First-principles data

## orthorhombic Sc₃Zn₁₁ in Immm
r2SCAN, for the best-conducting or the mean polarisation results
remark: above a zero of ε1 at 2.15 eV that is too damped to count
lowest plasmon excitation energy (polarization-averaged or polarized along the best-conducting direction): 13.14 eV

## cubic Sc₃AlO in Pm3̄m
r2SCAN, for the best-conducting or the mean polarisation results
remark: above a zero of ε1 at 0.69 eV that is too damped to count
lowest plasmon excitation energy (polarization-averaged or polarized along the best-conducting direction): 4.66 eV

## cubic Ti₃Pt in Pm3̄n
r2SCAN, for the best-conducting or the mean polarisation results
remark: above a zero of ε1 at 0.43 eV that is too damped to count
lowest plasmon excitation energy (polarization-averaged or polarized along the best-conducting direction): 13.50 eV

## hexagonal Ba₁₀Ge₇O₃ in P6̄m2
r2SCAN+rVV10, for the best-conducting or the mean polarisation results
remark: above a zero of ε1 at 0.59 eV that is too damped to count
lowest plasmon excitation energy (polarization-averaged or polarized along the best-conducting direction): 9.04 eV

## Ti3Zn2Ga in Cmmm, wavelength: 555, thickness: 200
PBEsol, for the best-conducting or the mean polarisation results
remark: above a zero of ε1 at 1.65 eV that is too damped to count
lowest plasmon excitation energy (polarization-averaged or polarized along the best-conducting direction): 15.67 eV

## tetragonal Y₄GeSe₃ in I4/mmm
r2SCAN, for the best-conducting or the mean polarisation results
remark: above a zero of ε1 at 1.47 eV that is too damped to count
lowest plasmon excitation energy (polarization-averaged or polarized along the best-conducting direction): 16.50 eV

## orthorhombic In₃SbTe₂ in Immm
r2SCAN+rVV10, for the best-conducting or the mean polarisation results
remark: above a zero of ε1 at 1.39 eV that is too damped to count
lowest plasmon excitation energy (polarization-averaged or polarized along the best-conducting direction): 14.10 eV

## orthorhombic SrNi₂Si in Pmmn
r2SCAN+rVV10, for the best-conducting or the mean polarisation results
remark: above a zero of ε1 at 0.86 eV that is too damped to count
lowest plasmon excitation energy (polarization-averaged or polarized along the best-conducting direction): 13.28 eV

## monoclinic Bi₃SbTe₂ in C2/c
r2SCAN+rVV10, for the best-conducting or the mean polarisation results
lowest plasmon excitation energy (polarization-averaged or polarized along the best-conducting direction): 5.50 eV

## hexagonal Sc₄InN₃ in P6₃/mmc
r2SCAN, for the best-conducting or the mean polarisation results
remark: above a zero of ε1 at 0.98 eV that is too damped to count
lowest plasmon excitation energy (polarization-averaged or polarized along the best-conducting direction): 13.22 eV

## tetragonal Zr₃As in P4₂/n
r2SCAN, for the best-conducting or the mean polarisation results
remark: above a zero of ε1 at 1.30 eV that is too damped to count
lowest plasmon excitation energy (polarization-averaged or polarized along the best-conducting direction): 17.91 eV

## hexagonal Rh₂In₅ in P6₃/mmc
r2SCAN, for the best-conducting or the mean polarisation results
remark: above a zero of ε1 at 0.25 eV that is too damped to count
lowest plasmon excitation energy (polarization-averaged or polarized along the best-conducting direction): 12.63 eV